r²SCAN shifted to the HSE06 gap predicts that NaSiBO₄ [P6₃] has a direct optical absorption onset E_onset at 1 μm⁻¹ of 8.57 eV, a computed onset energy in excess of the band gap E_g of 1.10 eV, a direct optical absorption onset E_onset at 10 μm⁻¹ of 9.13 eV, a direct-transition absorption coefficient α(589 nm) of 0.00 per μm and a limiting efficiency of a 0.5-micrometre-thick solar cell based on the direct absorption spectrum of 0.0 %.
r²SCAN+rVV10 shifted to the HSE06 gap gives Sc(NH₃)₃Cl₃ [P-1] a direct optical absorption onset E_onset at 1 μm⁻¹ of 5.92 eV, a computed onset energy in excess of the band gap E_g of 0.12 eV, a direct optical absorption onset E_onset at 10 μm⁻¹ of 6.07 eV, a direct-transition absorption coefficient α(589 nm) of 0.00 per μm and a limiting efficiency of a 0.5-micrometre-thick solar cell based on the direct absorption spectrum of 0.0 %.
r²SCAN+rVV10 shifted to the HSE06 gap predicts that Cs₃La₂BiSe₆ [C2/m] has a direct optical absorption onset E_onset at 1 μm⁻¹ of 3.36 eV, a computed onset energy in excess of the band gap E_g of 0.26 eV, a direct optical absorption onset E_onset at 10 μm⁻¹ of 3.50 eV, a direct-transition absorption coefficient α(589 nm) of 0.00 per μm and a limiting efficiency of a 0.5-micrometre-thick solar cell based on the direct absorption spectrum of 1.8 %.
r²SCAN shifted to the HSE06 gap gives K₃NaV₂O₇ [C2/m] a direct optical absorption onset E_onset at 1 μm⁻¹ of 5.15 eV, a computed onset energy in excess of the band gap E_g of 0.10 eV, a direct optical absorption onset E_onset at 10 μm⁻¹ of 5.26 eV, a direct-transition absorption coefficient α(589 nm) of 0.00 per μm and a limiting efficiency of a 0.5-micrometre-thick solar cell based on the direct absorption spectrum of 0.0 %.